First-principles data

La2Pt8NiPd (P6/mmm), -2% biaxial strain in the (10-10) plane
functional: PET-OMAD-S (machine-learned potential)
ΔE vs. the undeformed cell: 12.80 meV per atom
average in-plane stress (tensile positive): -5.807 GPa

AgAl$_4$ (R-3m), [1-100] axis strained uniaxially by -1.2%
functional: PET-OMat-S (machine-learned potential)
ΔE vs. the undeformed cell: 0.505 meV per atom
axial stress under uniaxial loading (tensile positive): -0.797 GPa